{"formula": "interstitial H in amorphous In2O3 (in cells of 150 atoms)", "case": "average over sites", "xc": "HISS", "remark": "a learned potential made the glass; not checked against measurements; some of its traps are shallow in r2SCAN, and may ionise in a larger cell", "ΔE(hydride → OH beside 2 trapped e⁻, q = -1) [eV]": -0.13}